When tetragonal Y2Ru3PtSi4 [P-4m2, no. 115] is calculated with r2SCAN, the a is 4.118 Å and the c lattice constant is 9.766 Å. We ran HSE06 on the (100) surface plane of monoclinic Pd4Au3Sn2 [C2/m, no. 12] (slab thickness = 8.4 Å) and found that its theoretical bandgap energy is 0.00 eV. When the (100) surface plane of tetragonal Zr2Ni2Sn [P42/mnm, no. 136] (slab thickness = 7.0 Å) is calculated with HSE06, the E_vac − EF is 3.60 eV. When tetragonal PtPdNi2Si2 [P4mm, no. 99] is calculated with HSE06, the density of states within about 0.4 eV of the Fermi energy is 0.121 states/eV per atom. When V_Au^0 in tetragonal Ta2Ir2Au [P4/mbm, no. 127] (pure-element reservoirs, 30-atom supercell) is calculated with LDA (remark: doubtful: it includes the strain energy of another functional's geometry), the energy of formation is 2.63 eV. We ran r2SCAN on TaW2Mo4 [Cm] and found that its shortest nearest-neighbor distance is 2.717 Å. When C_N (next to 3 Ta and 3 W) in hexagonal TaW3N4 [P-6m2, no. 187] (1/16 substitution) is calculated with PBEsol, the density of states within about 0.4 eV of the Fermi energy is 0.414 states/eV per atom. When Ge substituting for Si in Sc3MnAl3Si2 [P31m] (1 in 6) is calculated with PET-OMat-S (machine-learned potential) (remark: not the ground state), the energy of substitution is -0.09 eV. We ran PBEsol on tetragonal Ba2SrMg [P4/mmm, no. 123] and found that its enthalpy of formation is -0.03 eV atom⁻¹. When Cd_Hg^0 in tetragonal CdHgGeSe4 [I-4, no. 82] (cell size N_atoms = 35) is calculated with PBEsol, the theoretical width of the largest electronic gap close to EF is 0.671 eV and the theoretical E_LUMO − E_HOMO is 0.671 eV. We ran r2SCAN+D3(BJ) on F_N (site 2 of 6) in trigonal HfZrTi4N6 [P3m1, no. 156] (1/24 substitution) and found that its density of states within about 0.4 eV of the Fermi energy is 0.393 states/eV per atom. We ran vdW-DF3-opt2 on hexagonal Sr2NiCu [P63/mmc, no. 194] and found that its density of states within about 0.2 eV of the Fermi energy is 0.775 states/eV per atom.